compound & space group & system & functional & ionization potential [eV] \\
\hline
CsSCN & Pnma & (010) surface & r²SCAN & 5.52 \\